r2SCAN meta-GGA gives the neutral point defect Hf<sub>i</sub> in orthorhombic HfSrSb<sub>2</sub>Te<sub>2</sub> (Pmm2) (-0.75% biaxial strain in the (100) plane of the ordered structure, 24-atom supercell) (remark: doubtful: the moment doesn't fit the electron count, so bands are partly filled on this k-mesh) a net spin moment of the cell of 0.815 μB and a largest spin moment on one atom of 0.136 μB.

revPBE+D3(BJ) predicts that the point defect P<sub>O</sub> in trigonal CaH<sub>2</sub>O<sub>2</sub> (P-3m1) (1/12 substitution) has a net spin moment of the cell of 1 μB and a largest spin moment on one atom of 0.723 μB.

r2SCAN meta-GGA predicts that a neutral Si vacancy (site 5 of 5) in GeSi5N8 (Pm) (28-atom cell) has a net spin moment of the cell of 4 μB and a largest spin moment on one atom of 0.742 μB.

DFT (PBEsol) predicts that the point defect Cu<sub>Mn</sub> in orthorhombic Rb<sub>2</sub>MnF<sub>4</sub> (rubidium tetrafluoromanganate(II)) (Fmmm) (1/4 substitution) has a net spin moment of the cell of 4.002 μB and a largest spin moment on one atom of 4.479 μB.

DFT (PBE) gives the neutral point defect V<sub>Ga</sub> in rhombohedral GaIn<sub>2</sub>ScO<sub>6</sub> (R3) (supercell of 40 atoms) a net spin moment of the cell of 3 μB and a largest spin moment on one atom of 0.360 μB.

DFT (PBE) gives the point defect F<sub>O</sub> in tetragonal ordered Sn<sub>0.5</sub>Si<sub>0.5</sub>O<sub>2</sub> (I-4) (F doping level: 5%) a net spin moment of the cell of 1 μB and a largest spin moment on one atom of 0.692 μB.

r2SCAN+rVV10 predicts that the point defect Pb<sub>Cu</sub> in rhombohedral CuHFCl (R3m) (-1% biaxial strain in the (0001) plane (indexed on the ordered cell), 1 in 8) (remark: doubtful) has a net spin moment of the cell of 1 μB.

DFT (PBEsol) gives the neutral point defect V<sub>C</sub> (site 1 of 2) in 2H graphite (carbon) (biaxially strained by +3% in the (0001) plane, cell of 48 atoms) (remark: doubtful: the moment doesn't fit the electron count, so bands are partly filled on this k-mesh) a net spin moment of the cell of 2.362 μB and a largest spin moment on one atom of 0.212 μB.

DFT (PBEsol) gives the neutral point defect C<sub>i</sub> in trigonal C<sub>5</sub>Si (P3m1) (+0.75% biaxial strain in the (0001) plane (cubic {111}), 54-atom supercell) (remark: doubtful) a net spin moment of the cell of 0.324 μB and a largest spin moment on one atom of 0.108 μB.

PBE+D3(BJ) gives the point defect Ti<sub>Zr</sub> in hexagonal ZrBr<sub>3</sub> (zirconium tribromide) (P6<sub>3</sub>/mcm) (Ti doping level: 25%) (remark: doubtful) a net spin moment of the cell of 0.667 μB and a largest spin moment on one atom of 0.530 μB.

r2SCAN+rVV10 predicts that the point defect Cl<sub>O</sub> in tetragonal barium peroxide (I4/mmm) (Cl doping level: 10%) has a net spin moment of the cell of 1 μB and a largest spin moment on one atom of 0.627 μB.

DFT (PBE) gives the point defect Si<sub>B</sub> in beta-lutetium borate (1/6 substitution) a net spin moment of the cell of 1 μB and a largest spin moment on one atom of 0.248 μB.

PBE+D3(BJ) gives the point defect Mg<sub>Sb</sub> (site 3 of 3) in monoclinic BiSb<sub>3</sub>S<sub>2</sub>Te<sub>4</sub> (Cm) (1/9 substitution) (remark: doubtful) a net spin moment of the cell of 0.374 μB and a largest spin moment on one atom of 0.025 μB.

PW91 gives the point defect Al<sub>Zn</sub> (site 2 of 4) in monoclinic ordered Cd<sub>0.2</sub>Zn<sub>0.8</sub>S<sub>0.8</sub>Te<sub>0.2</sub> (Cm) (1/12 substitution) (remark: doubtful) a net spin moment of the cell of 0.129 μB and a largest spin moment on one atom of 0.011 μB.

PBEsol0 gives the neutral point defect V<sub>Sb</sub> (site 2 of 3) in trigonal GeBiSb<sub>3</sub>Te<sub>7</sub> (P3m1) (supercell of 36 atoms) (remark: doubtful) a net spin moment of the cell of 0.498 μB and a largest spin moment on one atom of 0.035 μB.

DFT (PBEsol) predicts that the neutral point defect V<sub>Rh</sub> in CsCl-type RhSc (supercell of 32 atoms) (remark: doubtful) has a net spin moment of the cell of 0.944 μB.